{"compound": "Zr2TiMoC4", "space_group": "R3m", "system": "B substituting for C (next to 3 Mo and 3 Zr), 1 in 16", "method": "PBEsol", "density of states within about 0.4 eV of the Fermi energy [states/eV per atom]": 0.282}
{"compound": "ZrIr2Zn", "space_group": "Fm-3m", "system": "neutral Ir vacancy, 32-atom cell, from the pure elements", "method": "N12", "remark": "doubtful: it includes the strain energy of another functional's geometry", "formation enthalpy [eV]": 1.94}